DFT results

| formula | symmetry | case | functional | remark | result |
|---|---|---|---|---|---|
| TiN | Fm-3m, No. 225 | suspended 0.63 nm diameter [111]-oriented nanowire, Ti12N12 per period, 24 atoms in total | RPBE on rescaled r2SCAN geometries | - | density of states at the Fermi level 0.590 states/(eV atom) |
| Ta | Im-3m | randomly placed interstitial H atoms, 3.0 per 100 lattice sites | r2SCAN on PBEsol geometries | - | density of states at the Fermi level 1.2 states/(eV atom) |
| Al | Fm-3m, No. 225 | phosphorus atoms randomly occupying aluminum lattice sites, concentration of 12.0 per 100 host sites | LDA on PBEsol geometries | - | density of states at the Fermi level 0.39 states/(eV atom) |
| a-HfSi | - | amorphized by a melt-quench cycle | LDA on PBEsol geometries | a learned potential made the glass | density of states at the Fermi level 0.50 states/(eV atom); energy above the Pnma crystal 0.344 eV/atom |
| NbSi2 | P6222, No. 180 | O atoms dispersed at random in the lattice interstices, concentration of 3.2 per 100 host sites | DFT (PBEsol) | - | density of states at the Fermi level 0.38 states/(eV atom) |
| CoSi2 | Fm-3m, No. 225 | boron atoms randomly occupying silicon lattice sites, 18% of Si sites, equivalent to 12.1 per 100 total lattice sites | LDA on PBEsol geometries | many defects may have changed form on relaxing | density of states at the Fermi level 0.32 states/(eV atom) |
| Ru | P63/mmc, No. 194 | suspended 1.51 nm diameter [2-1-10]-oriented nanowire, 36 atoms per period | DFT (r2SCAN) | magnetic here, unlike the bulk, perhaps spuriously; functionals differ widely on its moments; its moments gain little, and may vanish with more k-points | density of states at the Fermi level 1.11 states/(eV atom) |
| Mo | Im-3m | free-standing 1.1 nm thick (100) film, 7 atomic layers, with 10.1 Cl atoms/nm² adsorbed in an ordered layer on the top face | RPBE on rescaled r2SCAN geometries | - | density of states at the Fermi energy per conductor atom 0.898 states/(eV atom) |
| RhAl | Pm-3m, No. 221 | chlorine atoms randomly occupying rhodium lattice sites, 6% of Rh sites, equivalent to 2.8 per 100 total lattice sites | DFT (PBEsol) | many defects may have changed form on relaxing | density of states at the Fermi level 0.24 states/(eV atom) |
| RuAl | Pm-3m | free-standing 1.04 nm thick (100) film, 7 atomic layers, both faces Al-terminated, with 5.6 H atoms/nm² adsorbed in an ordered layer on the top face | PBEsol on rescaled r2SCAN geometries | - | density of states at the Fermi energy per conductor atom 0.653 states/(eV atom) |
| TaAs | I41md | free-standing 0.59 nm thick (001) film, 4 atomic layers, unlike faces with the top one Ta-terminated | DFT (r2SCAN) | magnetic here, unlike the bulk, perhaps spuriously | density of states at the Fermi level 0.604 states/(eV atom) |
| MoSi2 | I4/mmm, No. 139 | suspended (001)-oriented film, 1.17 nm in thickness,, 9-atomic-layer slab, Si-terminated on both sides, unrelaxed spacing of 1.29 Å to the subsurface Mo layer, ordered F adlayer of 9.7 atoms/nm² on the top surface | DFT (r2SCAN) | - | density of states at the Fermi energy per conductor atom 0.241 states/(eV atom) |
| Ag | Fm-3m, No. 225 | suspended 0.78 nm diameter [110]-oriented nanowire, 8 atoms per period | RPBE on rescaled r2SCAN geometries | - | density of states at the Fermi level 0.294 states/(eV atom) |
| Al3Sc | Pm-3m, No. 221 | suspended (110)-oriented film, 3.03 nm in thickness,, atomic layers: 21, termination: Al on both faces | PBEsol on rescaled r2SCAN geometries | - | density of states at the Fermi level 0.392 states/(eV atom) |
| CuAl2 | I4/mcm, No. 140 | suspended (110)-oriented film, 1.84 nm in thickness,, 17 atomic layers, Al termination on both faces, as-cut d12 = 1.35 Å to the subsurface Al layer, ordered F overlayer on the top face, coverage 4.9 atoms nm⁻² | RPBE on rescaled r2SCAN geometries | - | density of states at the Fermi energy per conductor atom 0.379 states/(eV atom) |
| Ru2Al3 | I4/mmm, No. 139 | randomly distributed Al vacancies, 10% of Al sites, equivalent to 6.0 per 100 total lattice sites | r2SCAN on PBEsol geometries | - | density of states at the Fermi level 0.46 states/(eV atom) |
| Nb | Im-3m, No. 229 | suspended (100)-oriented film, 0.5 nm in thickness,, 3-layer slab | DFT (r2SCAN) | - | density of states at the Fermi level 0.967 states/(eV atom) |
| W | Im-3m, No. 229 | silicon atoms randomly occupying tungsten lattice sites, concentration of 12.0 per 100 host sites | LDA on PBEsol geometries | - | density of states at the Fermi level 0.46 states/(eV atom) |
| TiSi | Pnma, No. 62 | suspended (010)-oriented film, 0.73 nm in thickness,, 4-layer slab | PBEsol on rescaled r2SCAN geometries | - | density of states at the Fermi level 0.526 states/(eV atom) |
| NiAl | Pm-3m, No. 221 | suspended (100)-oriented film, 1.29 nm in thickness,, 9-atomic-layer slab, Al termination on both surfaces, ordered N overlayer adsorbed on the upper one at a coverage of 6.1 atoms/nm² | DFT (r2SCAN) | - | density of states at the Fermi energy per conductor atom 0.476 states/(eV atom) |
| Rh | Fm-3m, No. 225 | suspended (111)-oriented film, 0.66 nm in thickness,, 3-layer slab | PBEsol on rescaled r2SCAN geometries | - | density of states at the Fermi level 1.52 states/(eV atom) |
| WSi2 | I4/mmm, No. 139 | suspended (101)-oriented film, 2.97 nm in thickness,, 30-atomic-layer slab, Si-terminated on both sides, unrelaxed spacing of 0.99 Å to the subsurface W layer | PBEsol + non-self-consistent spin-orbit coupling on rescaled r2SCAN geometries | - | density of states at the Fermi level 0.252 states/(eV atom) |
| NiSi | Pnma, No. 62 | phosphorus atoms randomly occupying silicon lattice sites, 6% of Si sites, equivalent to 3.1 per 100 total lattice sites | DFT (PBEsol) | - | density of states at the Fermi level 0.30 states/(eV atom) |
| V3Si | Pm-3n, No. 223 | random substitution of vanadium by silicon, 8% of V sites, equivalent to 6.2 per 100 total lattice sites | r2SCAN on PBEsol geometries | - | density of states at the Fermi level 0.84 states/(eV atom) |
| PtAl | P213, No. 198 | suspended 1.09 nm diameter [111]-oriented nanowire, Al27Pt27 per period, 54 atoms in total | PBEsol on rescaled r2SCAN geometries | partly reconstructed from the ideal cut | density of states at the Fermi level 0.478 states/(eV atom) |
| Pd2Si | P-62m | randomly placed Si vacancies, 12.2 per 100 lattice sites, or 37% of the Si sites | r2SCAN on PBEsol geometries | the lattice partly rebuilt itself on relaxing; a cell changed shape, which a film might not allow | density of states at the Fermi level 0.38 states/(eV atom) |
| Al3Li | Pm-3m, No. 221 | disorder due to antisite defects, degree of long-range order η = 0.00, 1 for perfect order, 0 for a random alloy | DFT (PBEsol) | - | density of states at the Fermi level 0.36 states/(eV atom); energy per atom relative to the perfect crystal 0.038 eV atom⁻¹ |
| RhSi | P213 | free-standing 1.15 nm diameter [100] nanowire, 38 atoms per repeat, as Rh19Si19 | RPBE on rescaled r2SCAN geometries | - | density of states at the Fermi level 0.487 states/(eV atom) |
| a-Rh65C35 | - | amorphized by a melt-quench cycle | LDA on PBEsol geometries | some light atoms bonded to each other; a learned potential made the glass | density of states at the Fermi level 0.68 states/(eV atom) |
| W2N | I41/amd | randomly placed H atoms on N sites, 12.0 per 100 lattice sites, or 36% of the N sites | LDA on PBEsol geometries | - | density of states at the Fermi level 0.43 states/(eV atom) |
| NiSi2 | Fm-3m, No. 225 | H atoms dispersed at random in the lattice interstices, concentration of 2.9 per 100 host sites | LDA on PBEsol geometries | - | density of states at the Fermi level 0.23 states/(eV atom) |
| Pt2Al3 | P-3m1, No. 164 | randomly distributed Al vacancies, 10% of Al sites, equivalent to 6.0 per 100 total lattice sites | LDA on PBEsol geometries | - | density of states at the Fermi level 0.29 states/(eV atom) |